Computed values

crystal, method, result
Cmc21 Ag2GeS3(100) on I-42d CuAlS2(101), r2SCAN+rVV10 with HSE06 band edges, barrier height for holes going from Ag₂GeS₃ to CuAlS₂ -0.113 eV; barrier height for electrons going from CuAlS₂ to Ag₂GeS₃ -1.63 eV
P-4m2 CdZnTe₂(100) [zincblende (110)] on top of R-3m Sb₂Te₃(0001), r2SCAN+rVV10 with HSE06 band edges, barrier height for holes going from CdZnTe₂ to Sb₂Te₃ -0.318 eV; barrier height for electrons going from Sb₂Te₃ to CdZnTe₂ 0.999 eV